Calculated properties

When HfCl4 adsorbed on a full inhibitor layer of (dimethylamino)trimethylsilane (bound by SiMe3(NMe2) → SiC5H14N* + ½ H2; 2.0 per nm²) on bare W(110) (1.48 nm² cell, gas at 10 Pa) is calculated with transition-state theory on rev-vdW-DF2//r2SCAN+rVV10 (remark: not checked against measurements; it binds more strongly between the inhibitors; with estimated vibrations), the lg θ$_{eq}$ for molecular adsorption at 250 °C, with no reactions considered is -10.3.

We ran transition-state theory on rev-vdW-DF2//r2SCAN+rVV10 on MoO2Cl2 adsorbed on a full inhibitor layer of bis(dimethylamino)dimethylsilane (bound by SiMe2(NMe2)2 + 2 H* → SiC4H13N* + C2H7N; 2.0 per nm²) on amorphous WO3 with 4.1 OH per nm² (a model of tungsten's native oxide) (1.46 nm² cell, gas at 10 Pa) (remark: not checked against measurements; one patch of a glass that a learned potential made; other bonds change too; with estimated vibrations) and found that its lg θ$_{eq}$ for molecular adsorption at 400 °C, with no reactions considered is -8.4.

When tricarbonyl(trimethylenemethane)ruthenium adsorbed on a full inhibitor layer of hexafluoroacetylacetone (enol) (bound by Hhfac + NH2* → C5HO2F6* + NH3; 1.7 per nm²), less one molecule per cell, on amorphous Si3N4 with 4.3 NH2 and 4.3 NH per nm² (1.16 nm² cell, gas at 10 Pa) is calculated with transition-state theory on rev-vdW-DF2//r2SCAN+rVV10 (remark: not checked against measurements; one patch of a glass that a learned potential made; the slab has a lower form; with estimated vibrations), the lg θ$_{eq}$ for molecular adsorption at 250 °C, with no reactions considered is -8.1.

We ran transition-state theory on r2SCAN+rVV10 on dicarbonyl(cyclopentadienyl)(ethyl)ruthenium adsorbed on a full inhibitor layer of butanethiol (bound by BuSH → C4H9S* + ½ H2; 5.7 per nm²) on bare Ru(0001) (1.57 nm² cell, gas at 10 Pa) (remark: not checked against measurements; with estimated vibrations) and found that its lg θ$_{eq}$ for molecular adsorption at 250 °C, with no reactions considered is -10.9.